{"compound": "LuCu6Ta7O22", "space_group": "C2, no. 5", "system": "temperature: 300", "method": "hybrid DFT (HSE06)", "HSE06 lattice thermal conductivity κ_lat in the c direction at 300 K from the phonon Boltzmann equation [W m⁻¹ K⁻¹]": 1.28}
{"compound": "ZnHf4Se8", "space_group": "F-43m", "method": "DFT (r2SCAN)", "atomic volume [A^3/atom]": 24.3}
{"compound": "Pt2Ga", "space_group": "Fm-3m, no. 225", "system": "spin-orbit: if heavy", "method": "the bands' velocities (r²SCAN, with PBEsol's spin-orbit correction)", "ħω_p (r²SCAN) [eV]": 6.87}
{"compound": "PtGa", "space_group": "P63/mmc, no. 194", "system": "(11-20) facet", "method": "DFT (r2SCAN)", "specific surface energy [J/m²]": 1.27}
{"compound": "WMoO6", "space_group": "Pc", "method": "r²SCAN+U", "bulk modulus B [GPa]": 39}
{"compound": "ZnBeTe2", "space_group": "I-42d, no. 122", "method": "DFT (r2SCAN)", "shear modulus [GPa]": 33, "Young modulus [GPa]": 82}
{"compound": "Ag2Mg7Cd4I18Br6", "space_group": "P312, no. 149", "method": "r²SCAN+rVV10", "atomic volume [A^3/atom]": 32.1}
{"compound": "epsilon-Cu3Sn", "space_group": "Pmmn, no. 59", "experimental value": "linear thermal expansion coefficient 19 10⁻⁶/K (orthorhombic Cu3Ti type)", "method": "r²SCAN, quasi-harmonic to first order", "r2SCAN-calculated average linear thermal expansivity at T = 300 K [ppm/°C]": 19.3, "average Grüneisen parameter at 300 K (r2SCAN)": 2.43, "constant-volume thermal pressure coefficient at 300 K from the r2SCAN functional [MPa/K]": 6.92}
{"compound": "In2AsSe", "space_group": "P4/mmm, no. 123", "method": "DFT (r2SCAN)", "shear modulus [GPa]": 38, "Young modulus [GPa]": 97}
{"compound": "Li2Zr2Rh2TlSb", "space_group": "I-42d, no. 122", "method": "hybrid DFT (HSE06)", "theoretical energy band gap [eV]": 1.57}
{"compound": "KBaInMoO6", "space_group": "F-43m, no. 216", "system": "wavelength: 248", "method": "HSE06 with independent particles, at long wavelengths", "static refractive index (HSE06, independent-particle approximation)": 2.14, "HSE06 independent-particle birefringence in the long-wavelength limit": 0.000}
{"compound": "Dy2FeB6", "space_group": "Pmma, no. 51", "method": "DFT (r2SCAN)", "ρ [g/cm³]": 8.00, "formation energy ΔEcp relative to the most competing phases [meV atom⁻¹]": 34, "N(EF) [per eV per atom]": 0.06}